| compound | symmetry | case | theory | result |
|---|---|---|---|---|
| Mo3SnS7Te | #156 | Sb substituting for Mo (Sb_{Mo}) (site 1 of 3), 8.33% Sb-doped | r²SCAN+rVV10 | density of states within about 0.4 eV of the Fermi level 0.129 states/eV per atom |
| RhIrPt2 | #22 | - | GGA-PBEsol | density of states within about 0.4 eV of the Fermi level 1.357 states/eV per atom; shear modulus (Hill average) 142.7 GPa; Young's modulus (Hill average) 372.0 GPa; energy of mixing from RhPt3 and RhIr3 in the I4/mmm structure 30.28 meV/atom; Poisson's ratio (Hill average) 0.304; longitudinal speed of sound in a polycrystal 5.059 km/s |
| Sr3Pd4Bi2Sb2 | #164 | Sn substituting for Sb (Sn_{Sb}), 25% Sn-doped | GGA-PBEsol | density of states within about 0.4 eV of the Fermi level 0.447 states/eV per atom |
| Ru2B3 | #194 | Ga substituting for Ru (Ga_{Ru}), 25% Ga-doped | OFR2 | density of states within about 0.4 eV of the Fermi level 0.454 states/eV per atom |